a-In–Ga–Zn–O with cation ratio In:Ga:Zn = 1:4:1, In atom (bonded to 6 O; 3.53 Å from the defect) at an O vacancy (charge +2; the missing O was bonded to 3 In and 1 Ga; nearest metals In at 2.4 Å, In at 2.5 Å, In at 2.5 Å, Ga at 2.5 Å and Ga at 3.2 Å); DFT (r2SCAN) (remark: not checked against measurements; a learned potential made the glass; includes a lasting rearrangement of the glass; without the cell's charged background, about 0.2 eV higher per unit of positive charge; with the core hole its sign may differ); initial-state In 1s binding-energy shift (relative to its element's mean in the defect-free film): 0.21 eV; initial-state In 1s binding-energy shift (relative to the same atom without the defect): -0.17 eV
a-In–Ga–Zn–O with cation ratio In:Ga:Zn = 1:2:1, In atom (bonded to 6 O; 3.18 Å from the defect) at an O vacancy with one H 3.9 Å away (charge -1; as H on metal; the missing O was bonded to 1 In, 2 Ga and 1 Zn; the metals nearest to the vacant site are Ga at 1.8 Å, In at 2.0 Å, In at 2.2 Å, Zn at 2.5 Å and In at 3.2 Å); DFT (r2SCAN) (remark: not checked against measurements; a learned potential made the glass; the structure isn't a minimum in HSE06; metals trap two of the electrons, and in HSE06 such forms are almost never as stable as charge +1; without the cell's charged background, about 0.2 eV higher per unit of positive charge; with the core hole its sign may differ); initial-state In 1s binding-energy shift (relative to its element's mean in the defect-free film): 0.07 eV; initial-state In 1s binding-energy shift (relative to the same atom without the defect): 0.13 eV
a-In₂O₃, In atom (bonded to 5 O; 3.94 Å from the defect) at interstitial H (charge +1; as a hydroxyl; nearest metals In at 2.6 Å, In at 2.7 Å, In at 2.8 Å, In at 2.9 Å and In at 2.9 Å); DFT (r2SCAN) (remark: not checked against measurements; a learned potential made the glass; without the cell's charged background, about 0.2 eV higher per unit of positive charge; with the core hole its sign may differ); initial-state In 1s binding-energy shift (relative to its element's mean in the defect-free film): 0.27 eV; initial-state In 1s binding-energy shift (relative to the same atom without the defect): 0.14 eV
amorphous In-Zn oxide (In:Zn = 2:1), In atom (bonded to 6 O; 3.86 Å from the defect) at an O vacancy (charge +2; the missing O was bonded to 4 In; nearest metals In at 2.1 Å, In at 2.3 Å, In at 2.5 Å, In at 2.6 Å and In at 3.3 Å); DFT (r2SCAN) (remark: not checked against measurements; a learned potential made the glass; without the cell's charged background, about 0.2 eV higher per unit of positive charge; with the core hole its sign may differ); initial-state In 1s binding-energy shift (relative to its element's mean in the defect-free film): 0.14 eV; initial-state In 1s binding-energy shift (relative to the same atom without the defect): 0.12 eV
amorphous In-Ga oxide (In:Ga = 2:1), In atom (bonded to 6 O; 3.81 Å from the defect) at interstitial H (charge -1; as a hydroxyl; nearest metals Ga at 2.5 Å, In at 2.6 Å, In at 2.7 Å, Ga at 2.8 Å and In at 3.5 Å); DFT (r2SCAN) (remark: not checked against measurements; a learned potential made the glass; it may ionize in a larger cell; metals trap two of the electrons, and in HSE06 such forms are almost never as stable as charge +1; without the cell's charged background, about 0.2 eV higher per unit of positive charge; with the core hole its sign may differ); initial-state In 1s binding-energy shift (relative to its element's mean in the defect-free film): -0.02 eV; initial-state In 1s binding-energy shift (relative to the same atom without the defect): 0.05 eV
amorphous In-Ga oxide (In:Ga = 1:5), In atom (bonded to 6 O; 3.95 Å from the defect) at an O vacancy (charge +2; the missing O was bonded to 3 Ga; nearest metals Ga at 1.6 Å, Ga at 2.0 Å, Ga at 2.1 Å, In at 2.9 Å and Ga at 3.6 Å); DFT (r2SCAN) (remark: not checked against measurements; a learned potential made the glass; without the cell's charged background, about 0.2 eV higher per unit of positive charge; with the core hole its sign may differ); initial-state In 1s binding-energy shift (relative to its element's mean in the defect-free film): 0.08 eV; initial-state In 1s binding-energy shift (relative to the same atom without the defect): 0.52 eV
a-In–Ga–Zn–O with cation ratio In:Ga:Zn = 3:1:2, In atom (bonded to 5 O; 3.05 Å from the defect) at an O vacancy (charge +2; the missing O was bonded to 2 In and 1 Zn; nearest metals Zn at 2.2 Å, In at 2.6 Å, In at 2.6 Å, Zn at 2.9 Å and In at 3.1 Å); DFT (r2SCAN) (remark: not checked against measurements; a learned potential made the glass; without the cell's charged background, about 0.2 eV higher per unit of positive charge; with the core hole its sign may differ); initial-state In 1s binding-energy shift (relative to its element's mean in the defect-free film): 0.32 eV; initial-state In 1s binding-energy shift (relative to the same atom without the defect): 0.10 eV
a-In–Ga–Zn–O with cation ratio In:Ga:Zn = 10:1:1, In atom (neighbours O at 2.02, 2.11, 2.12, 2.17 and 2.18 Å; nearest metal Zn at 2.92 Å), pristine, quenched model 5; DFT (r2SCAN) (remark: not checked against measurements; a learned potential made the glass); initial-state In 1s binding-energy shift (relative to its element's mean in the defect-free film): -0.07 eV
amorphous In-Zn oxide (In:Zn = 5:1), In atom (bonded to 5 O; 3.08 Å from the defect) at interstitial H (charge +1; as a hydroxyl; nearest metals In at 2.6 Å, In at 2.8 Å, In at 2.9 Å, In at 2.9 Å and In at 3.1 Å); DFT (r2SCAN) (remark: not checked against measurements; a learned potential made the glass; without the cell's charged background, about 0.2 eV higher per unit of positive charge; with the core hole its sign may differ); initial-state In 1s binding-energy shift (relative to its element's mean in the defect-free film): -0.08 eV; initial-state In 1s binding-energy shift (relative to the same atom without the defect): 0.14 eV
a-In–Ga–Zn–O with cation ratio In:Ga:Zn = 2:3:1, In atom (bonded to 5 O; to 6 O without the defect; 2.42 Å from the defect) at an O vacancy (charge 0; the missing O was bonded to 2 In and 2 Ga; nearest metals In at 1.9 Å, Ga at 1.9 Å, Ga at 2.4 Å, In at 2.4 Å and In at 3.6 Å); DFT (r2SCAN) (remark: not checked against measurements; a learned potential made the glass; with the core hole its sign may differ); initial-state In 1s binding-energy shift (relative to its element's mean in the defect-free film): -0.11 eV; initial-state In 1s binding-energy shift (relative to the same atom without the defect): 0.12 eV
amorphous In-Ga-Zn oxide (In:Ga:Zn = 5:1:3), In atom (bonded to 6 O; 3.48 Å from the defect) at an O vacancy with one H 3.8 Å away (charge -1; as H on metal; the missing O was bonded to 1 Ga and 2 Zn; the metals nearest to the vacant site are In at 1.6 Å, In at 1.8 Å, Zn at 1.9 Å, Zn at 3.5 Å and In at 3.6 Å); DFT (r2SCAN) (remark: not checked against measurements; a learned potential made the glass; it may ionize in a larger cell; metals trap two of the electrons, and in HSE06 such forms are almost never as stable as charge +1; without the cell's charged background, about 0.2 eV higher per unit of positive charge; with the core hole its sign may differ); initial-state In 1s binding-energy shift (relative to its element's mean in the defect-free film): -0.14 eV; initial-state In 1s binding-energy shift (relative to the same atom without the defect): -0.06 eV
a-In–Ga–Zn–O with cation ratio In:Ga:Zn = 3:1:1, In atom (bonded to 5 O; 3.11 Å from the defect) at an O vacancy (charge +2; the missing O was bonded to 2 In and 1 Ga; nearest metals Ga at 2.1 Å, In at 2.2 Å, In at 2.3 Å, In at 3.1 Å and Zn at 3.4 Å); DFT (r2SCAN) (remark: not checked against measurements; a learned potential made the glass; without the cell's charged background, about 0.2 eV higher per unit of positive charge; with the core hole its sign may differ); initial-state In 1s binding-energy shift (relative to its element's mean in the defect-free film): 0.04 eV; initial-state In 1s binding-energy shift (relative to the same atom without the defect): -0.03 eV